DFT results

At the r²SCAN level, Bi2Hf6W in P-62m shows a reflectivity for light of wavelength 450 nm of 51 %, a reflectivity for light of wavelength 550 nm of 50 %, a reflectivity for light of wavelength 633 nm of 54 % and a reflectivity for light of wavelength 650 nm of 55 %.

At the r²SCAN level, AlCMn2 in R3m shows a reflectivity for light of wavelength 450 nm of 48 %, a reflectivity for light of wavelength 550 nm of 52 %, a reflectivity for light of wavelength 633 nm of 54 % and a reflectivity for light of wavelength 650 nm of 53 %.

At the r²SCAN level, In2Pd9Te in P4/mmm shows a reflectivity for light of wavelength 450 nm of 62 %, a reflectivity for light of wavelength 550 nm of 63 %, a reflectivity for light of wavelength 633 nm of 63 % and a reflectivity for light of wavelength 650 nm of 63 %.

At the r²SCAN level, CmPd3 in Pm-3m shows a reflectivity for light of wavelength 450 nm of 51 %, a reflectivity for light of wavelength 550 nm of 42 %, a reflectivity for light of wavelength 633 nm of 36 % and a reflectivity for light of wavelength 650 nm of 36 %.

According to r²SCAN, As4ScY3 in Cmmm has a reflectivity for light of wavelength 450 nm of 37 %, a reflectivity for light of wavelength 550 nm of 38 %, a reflectivity for light of wavelength 633 nm of 39 % and a reflectivity for light of wavelength 650 nm of 39 %.

According to r²SCAN, Pd2Cu2As in C2/c has a reflectivity for light of wavelength 450 nm of 51 %, a reflectivity for light of wavelength 550 nm of 57 %, a reflectivity for light of wavelength 633 nm of 57 % and a reflectivity for light of wavelength 650 nm of 57 %.

According to r²SCAN, AlHfNTi2 in P4/mmm has a reflectivity for light of wavelength 450 nm of 53 %, a reflectivity for light of wavelength 550 nm of 52 %, a reflectivity for light of wavelength 633 nm of 47 % and a reflectivity for light of wavelength 650 nm of 45 %.

According to r²SCAN, BaMg2Zn3 in Cmcm has a reflectivity for light of wavelength 450 nm of 68 %, a reflectivity for light of wavelength 550 nm of 68 %, a reflectivity for light of wavelength 633 nm of 66 % and a reflectivity for light of wavelength 650 nm of 66 %.

According to r²SCAN, BiHfZr in P4/nmm has a reflectivity for light of wavelength 450 nm of 49 %, a reflectivity for light of wavelength 550 nm of 49 %, a reflectivity for light of wavelength 633 nm of 51 % and a reflectivity for light of wavelength 650 nm of 51 %.

According to r²SCAN, Hf2MoAg in P4/mmm has a reflectivity for light of wavelength 450 nm of 45 %, a reflectivity for light of wavelength 550 nm of 44 %, a reflectivity for light of wavelength 633 nm of 49 % and a reflectivity for light of wavelength 650 nm of 50 %.

According to r²SCAN, Au2PdY3 in P4/mmm has a reflectivity for light of wavelength 450 nm of 24 %, a reflectivity for light of wavelength 550 nm of 37 %, a reflectivity for light of wavelength 633 nm of 59 % and a reflectivity for light of wavelength 650 nm of 64 %.

At the r2SCAN+rVV10 level, Ca2N2Sb3Y4 in I4/mmm shows a reflectivity for light of wavelength 450 nm of 32 %, a reflectivity for light of wavelength 550 nm of 30 %, a reflectivity for light of wavelength 633 nm of 31 % and a reflectivity for light of wavelength 650 nm of 32 %.

At the r²SCAN level, CaPdSi in Pnma shows a reflectivity for light of wavelength 450 nm of 39 %, a reflectivity for light of wavelength 550 nm of 38 %, a reflectivity for light of wavelength 633 nm of 59 % and a reflectivity for light of wavelength 650 nm of 60 %.

According to r²SCAN, In2LaPd2 in P2_1/m has a reflectivity for light of wavelength 450 nm of 38 %, a reflectivity for light of wavelength 550 nm of 56 %, a reflectivity for light of wavelength 633 nm of 60 % and a reflectivity for light of wavelength 650 nm of 60 %.

According to r²SCAN, IrPt2Zn6 in C2/m has a reflectivity for light of wavelength 450 nm of 52 %, a reflectivity for light of wavelength 550 nm of 58 %, a reflectivity for light of wavelength 633 nm of 60 % and a reflectivity for light of wavelength 650 nm of 61 %.

At the r²SCAN level, RuRhInSn in Pmmm shows a reflectivity for light of wavelength 450 nm of 43 %, a reflectivity for light of wavelength 550 nm of 49 %, a reflectivity for light of wavelength 633 nm of 50 % and a reflectivity for light of wavelength 650 nm of 50 %.